Simulation summary

With r2SCAN+rVV10, we obtain for the reaction Si-O + H2S → Si-SH + H-O of one molecule with one Si-O bond in organosilicate glass (SiCOH) with two methyl groups to three Si (modelled as Si27C18O45H54) (at one 1.62 Å bond picked as typical, with the attacked Si bonded to 3 O and 1 C, and the leaving O to 2 Si at an angle of 150° to the bond, before the molecule comes) (remark: the glass is a bond-switching model) a Bader charge on the attacked Si atom of 3.16 e and a Bader charge on the leaving O atom of -1.64 e.